FeLiCs₂Br₆ [Fm-3m] by r2SCAN+U+rVV10 → electron density-of-states effective mass 2.5 m_e, conduction-band effective DOS at 300 K 9.8e+19 per cm³, gap to the next-higher conduction band in the same spin channel 0.16 eV, effective mass of holes 1.5 m_e, m_dh* 3.1 m_e, valence-band effective DOS at 300 K 1.4e+20 per cm³
AlAgSe₂ [R-3m] by r2SCAN meta-GGA → electron density-of-states effective mass 0.20 m_e, conduction-band effective DOS at 300 K 2.3e+18 per cm³, ΔE to next CB 2.98 eV, effective mass of holes 0.56 m_e, m_dh* 2.4 m_e, valence-band effective DOS at 300 K 9.5e+19 per cm³
Ba₃In₂P₄O₁₆ [P2₁/c] by r2SCAN meta-GGA → electron density-of-states effective mass 0.52 m_e, conduction-band effective DOS at 300 K 9.4e+18 per cm³, ΔE to next CB 1.16 eV, effective mass of holes 10 m_e, m_dh* 8.6 m_e, valence-band effective DOS at 300 K 6.4e+20 per cm³
ErHoNa₂S₄ [P2/m] by r2SCAN meta-GGA → electron density-of-states effective mass 1.3 m_e, conduction-band effective DOS at 300 K 3.6e+19 per cm³, ΔE to next CB 0.00 eV, effective mass of holes 0.96 m_e, m_dh* 1.9 m_e, valence-band effective DOS at 300 K 6.6e+19 per cm³
Mn₂AgK₃Cl₈ [P-3m1] by r2SCAN+U+rVV10 → electron density-of-states effective mass 0.53 m_e, conduction-band effective DOS at 300 K 9.8e+18 per cm³, gap to the next-higher conduction band in the same spin channel 0.60 eV, effective mass of holes 2.8 m_e, m_dh* 5.0 m_e, valence-band effective DOS at 300 K 2.8e+20 per cm³
Ba₂OSe [Pnma] by r2SCAN+rVV10 → electron density-of-states effective mass 0.46 m_e, conduction-band effective DOS at 300 K 7.9e+18 per cm³, ΔE to next CB 0.24 eV, effective mass of holes 2.7 m_e, m_dh* 3.5 m_e, valence-band effective DOS at 300 K 1.6e+20 per cm³
Li₂PdS₂O₈ [P-1] by r2SCAN meta-GGA → electron density-of-states effective mass 20 m_e, conduction-band effective DOS at 300 K 2.3e+21 per cm³, ΔE to next CB 3.74 eV, effective mass of holes 12 m_e, m_dh* 14 m_e, valence-band effective DOS at 300 K 1.4e+21 per cm³
Sn₃Te₂I₂ [C2/m] by r2SCAN+rVV10 → electron density-of-states effective mass 0.55 m_e, conduction-band effective DOS at 300 K 1e+19 per cm³, ΔE to next CB 0.12 eV, effective mass of holes 0.18 m_e, m_dh* 0.55 m_e, valence-band effective DOS at 300 K 1e+19 per cm³
ZrBaTeO₆ [P-31c] by r2SCAN meta-GGA → electron density-of-states effective mass 0.97 m_e, conduction-band effective DOS at 300 K 2.4e+19 per cm³, ΔE to next CB 0.00 eV, effective mass of holes 3.4 m_e, m_dh* 4.5 m_e, valence-band effective DOS at 300 K 2.4e+20 per cm³
Np₂PaK₃O₉ [P-3m1] by r2SCAN meta-GGA → electron density-of-states effective mass 15 m_e, conduction-band effective DOS at 300 K 1.5e+21 per cm³, gap to the next-higher conduction band in the same spin channel 0.00 eV, effective mass of holes 7.4 m_e, m_dh* 6.6 m_e, valence-band effective DOS at 300 K 4.3e+20 per cm³
VLiNa₂O₄ [Pmn2₁] by r2SCAN meta-GGA → electron density-of-states effective mass 21 m_e, conduction-band effective DOS at 300 K 2.4e+21 per cm³, ΔE to next CB 0.00 eV, effective mass of holes 7.2 m_e, m_dh* 9.3 m_e, valence-band effective DOS at 300 K 7.1e+20 per cm³
AlCrO3 [R-3] by r2SCAN+U → electron density-of-states effective mass 17 m_e, conduction-band effective DOS at 300 K 1.7e+21 per cm³, gap to the next-higher conduction band in the same spin channel 0.02 eV, effective mass of holes 12 m_e, m_dh* 21 m_e, valence-band effective DOS at 300 K 2.4e+21 per cm³
C₇H₁₆N₈O₄S₂ [C2] by r2SCAN+rVV10 → electron density-of-states effective mass 6.3 m_e, conduction-band effective DOS at 300 K 4e+20 per cm³, ΔE to next CB 0.10 eV, effective mass of holes 8.5 m_e, m_dh* 7.4 m_e, valence-band effective DOS at 300 K 5.1e+20 per cm³
Be₂BaK₂F₈ [R-3m] by r2SCAN meta-GGA → electron density-of-states effective mass 0.58 m_e, conduction-band effective DOS at 300 K 1.1e+19 per cm³, ΔE to next CB 1.56 eV, effective mass of holes 17 m_e, m_dh* 24 m_e, valence-band effective DOS at 300 K 3e+21 per cm³
Zn₃As₂O₈ [C2/c] by r2SCAN meta-GGA → electron density-of-states effective mass 0.36 m_e, conduction-band effective DOS at 300 K 5.5e+18 per cm³, ΔE to next CB 0.93 eV, effective mass of holes 5.4 m_e, m_dh* 5.6 m_e, valence-band effective DOS at 300 K 3.3e+20 per cm³
AlGaLi₂S₄ [I-4] by r2SCAN meta-GGA → electron density-of-states effective mass 0.51 m_e, conduction-band effective DOS at 300 K 9.1e+18 per cm³, ΔE to next CB 0.11 eV, effective mass of holes 1.2 m_e, m_dh* 1.3 m_e, valence-band effective DOS at 300 K 3.8e+19 per cm³
BaCuTiSe3 [Cmcm] by r2SCAN meta-GGA → electron density-of-states effective mass 1.5 m_e, conduction-band effective DOS at 300 K 4.6e+19 per cm³, gap to the next-higher conduction band in the same spin channel 0.27 eV, separation between E_c↑ and E_c↓ 0.52 eV, effective mass of holes 2.9 m_e, m_dh* 4.3 m_e
K2Ca(SO4)2·H2O [P21/m] by r2SCAN meta-GGA → electron density-of-states effective mass 0.55 m_e, conduction-band effective DOS at 300 K 1e+19 per cm³, ΔE to next CB 1.49 eV, effective mass of holes 26 m_e, m_dh* 14 m_e, valence-band effective DOS at 300 K 1.4e+21 per cm³
Cu₅YS₄ [Immm] by r2SCAN meta-GGA → electron density-of-states effective mass 0.13 m_e, conduction-band effective DOS at 300 K 1.2e+18 per cm³, ΔE to next CB 0.82 eV, effective mass of holes 0.54 m_e, m_dh* 1.7 m_e, valence-band effective DOS at 300 K 5.4e+19 per cm³
Zn₂MgCaO₄ [I-42m] by r2SCAN meta-GGA → electron density-of-states effective mass 0.31 m_e, conduction-band effective DOS at 300 K 4.4e+18 per cm³, ΔE to next CB 3.24 eV, effective mass of holes 2.3 m_e, m_dh* 3.9 m_e, valence-band effective DOS at 300 K 1.9e+20 per cm³
FrLaMnSe3 [Cmcm] by r2SCAN+rVV10 → electron density-of-states effective mass 3.0 m_e, conduction-band effective DOS at 300 K 1.3e+20 per cm³, gap to the next-higher conduction band in the same spin channel 0.08 eV, effective mass of holes 3.1 m_e, m_dh* 4.8 m_e, valence-band effective DOS at 300 K 2.6e+20 per cm³
CoCu₂GeSe₄ [Pmn2₁] by r2SCAN meta-GGA → electron density-of-states effective mass 3.2 m_e, conduction-band effective DOS at 300 K 1.4e+20 per cm³, gap to the next-higher conduction band in the same spin channel 0.00 eV, effective mass of holes 1.1 m_e, m_dh* 2.3 m_e, valence-band effective DOS at 300 K 8.5e+19 per cm³
RuLiRb₂Cl₆ [P-3m1] by r2SCAN+rVV10 → electron density-of-states effective mass 9.8 m_e, conduction-band effective DOS at 300 K 7.6e+20 per cm³, gap to the next-higher conduction band in the same spin channel 1.27 eV, effective mass of holes 6.2 m_e, m_dh* 5.5 m_e, valence-band effective DOS at 300 K 3.3e+20 per cm³
ZrRu₂Ge [Fm-3m] by r2SCAN meta-GGA → electron density-of-states effective mass 3.5 m_e, conduction-band effective DOS at 300 K 1.7e+20 per cm³, ΔE to next CB 0.00 eV, effective mass of holes 0.14 m_e, m_dh* 0.31 m_e, valence-band effective DOS at 300 K 4.4e+18 per cm³